DFT results

[r2SCAN meta-GGA] MgBe10C4N2 [P-4m2]: density = 2.55 g/cm^3, energy above the convex hull of competing phases = 26 meV/atom, cohesive energy E_c = 5.22 eV per atom
[r2SCAN+rVV10] B2AsP [Pca2_1]: density = 4.22 g/cm^3, energy above the convex hull of competing phases = 12 meV/atom, cohesive energy E_c = 5.10 eV per atom
[r2SCAN meta-GGA] Mg2SnSeI4 [Cmcm]: density = 3.65 g/cm^3, energy above the convex hull of competing phases = 100 meV/atom, cohesive energy E_c = 2.72 eV per atom
[r2SCAN meta-GGA] Y2Ir12Si7 [P-6]: density = 14.20 g/cm^3, energy above the convex hull of competing phases = -16 meV/atom, cohesive energy E_c = 6.93 eV per atom, DOS at E_F = 0.26 per eV per atom
[r2SCAN+U+rVV10] AlI [Cmcm], no spin: density = 4.33 g/cm^3, DOS at E_F = 0.033 per eV per atom
[r2SCAN meta-GGA] Li7Hf14N18 [P-31m]: density = 10.99 g/cm^3, energy above the convex hull of competing phases = 27 meV/atom, cohesive energy E_c = 6.45 eV per atom, DOS at E_F = 0.17 per eV per atom
[DFT (PBEsol)] LaNi4Si [Cmmm]: density = 8.03 g/cm^3, DOS at E_F = 0.69 per eV per atom
[r2SCAN meta-GGA] MoCoSi [P-62m]: density = 8.05 g/cm^3, energy above the convex hull of competing phases = 54 meV/atom, cohesive energy E_c = 5.38 eV per atom, DOS at E_F = 0.38 per eV per atom
[r2SCAN+rVV10] NaLiBi2Se4 [P2/m]: density = 6.29 g/cm^3, energy above the convex hull of competing phases = 8 meV/atom, cohesive energy E_c = 3.17 eV per atom
[DFT (PBEsol)] Na2AlThHO4 [I4/mcm]: density = 5.88 g/cm^3
[r2SCAN+rVV10] HfTe8 [P-31m]: density = 6.61 g/cm^3, energy above the convex hull of competing phases = 77 meV/atom, cohesive energy E_c = 3.23 eV per atom
[r2SCAN meta-GGA] Ti2Fe2Os2AlSb [P-4m2]: density = 11.02 g/cm^3, energy above the convex hull of competing phases = 143 meV/atom, cohesive energy E_c = 5.50 eV per atom
[r2SCAN+rVV10] Sr4Sb2Te [I-42d]: density = 4.87 g/cm^3, energy above the convex hull of competing phases = -33 meV/atom, cohesive energy E_c = 3.78 eV per atom
[r2SCAN+rVV10] Sr7Pb2B2N4 [P4/nmm]: density = 5.05 g/cm^3, energy above the convex hull of competing phases = 127 meV/atom, cohesive energy E_c = 4.39 eV per atom, DOS at E_F = 0.15 per eV per atom
[r2SCAN meta-GGA] La2ZnO4 [I4/mmm]: density = 6.60 g/cm^3, energy above the convex hull of competing phases = 69 meV/atom, cohesive energy E_c = 5.99 eV per atom
[r2SCAN+rVV10] GdSnMoI7O24 [P1]: density = 5.20 g/cm^3, energy above the convex hull of competing phases = 57 meV/atom, cohesive energy E_c = 3.62 eV per atom
[r2SCAN+rVV10] LiScHf3Te4Se4 [P3m1]: density = 6.65 g/cm^3, energy above the convex hull of competing phases = 28 meV/atom, cohesive energy E_c = 4.94 eV per atom
[r2SCAN meta-GGA] Bi2Re2O9 [Pbcn]: density = 9.08 g/cm^3, energy above the convex hull of competing phases = -2 meV/atom, cohesive energy E_c = 5.10 eV per atom, DOS at E_F = 0.16 per eV per atom
[r2SCAN+rVV10] KLiSn2 [I4_1/acd]: density = 3.32 g/cm^3, energy above the convex hull of competing phases = 77 meV/atom, cohesive energy E_c = 2.66 eV per atom
[r2SCAN meta-GGA] HfTi2SnC2Sb [P2_1/m]: density = 7.78 g/cm^3, energy above the convex hull of competing phases = 67 meV/atom, cohesive energy E_c = 5.97 eV per atom, DOS at E_F = 0.34 per eV per atom
[r2SCAN+rVV10] Ag3VTe4 [P-43m]: density = 5.82 g/cm^3, energy above the convex hull of competing phases = 102 meV/atom, cohesive energy E_c = 3.18 eV per atom
[HSE06 hybrid DFT] Li23N8H [P3m1]: density = 1.68 g/cm^3, energy above the convex hull of competing phases = 12 meV/atom
[r2SCAN meta-GGA] Tc9Al8Ge10 [Cm]: density = 7.91 g/cm^3, energy above the convex hull of competing phases = 33 meV/atom, cohesive energy E_c = 4.98 eV per atom, DOS at E_F = 0.22 per eV per atom
[r2SCAN+U] Ti24Ta2O53 [C2]: density = 4.35 g/cm^3, energy above the convex hull of competing phases = 25 meV/atom
[r2SCAN+rVV10] Ba2NiZn [R3m]: density = 4.76 g/cm^3, energy above the convex hull of competing phases = 43 meV/atom, cohesive energy E_c = 2.83 eV per atom, DOS at E_F = 0.63 per eV per atom
[r2SCAN+rVV10] MoHg7P13 [P-3]: density = 6.91 g/cm^3, energy above the convex hull of competing phases = 203 meV/atom, cohesive energy E_c = 2.62 eV per atom
[r2SCAN meta-GGA] Hf4Zr2Ti2N9 [Immm]: density = 9.24 g/cm^3, cohesive energy E_c = 7.14 eV per atom, DOS at E_F = 0.248 per eV per atom
[r2SCAN meta-GGA] Zr9Au4C6 [R-3m]: density = 9.21 g/cm^3, energy above the convex hull of competing phases = 16 meV/atom, cohesive energy E_c = 6.68 eV per atom, DOS at E_F = 0.43 per eV per atom
[r2SCAN+rVV10] LiCd2AlS4 [P2_1]: density = 3.63 g/cm^3, energy above the convex hull of competing phases = 56 meV/atom, cohesive energy E_c = 3.61 eV per atom
[r2SCAN meta-GGA] Ti4Sb2O [I4/mmm]: density = 6.20 g/cm^3, energy above the convex hull of competing phases = 83 meV/atom, cohesive energy E_c = 4.93 eV per atom, DOS at E_F = 0.74 per eV per atom
[r2SCAN+rVV10] CaSnS2 [R-3m]: density = 3.86 g/cm^3, energy above the convex hull of competing phases = 95 meV/atom, cohesive energy E_c = 4.37 eV per atom
[r2SCAN+U+rVV10] chalcocyanite (CuSO4): density = 3.98 g/cm^3, energy above the convex hull of competing phases = -76 meV/atom; vs experiment: density = 3.902 g/cm³ (chalcocyanite, synthetic, from X-ray cell)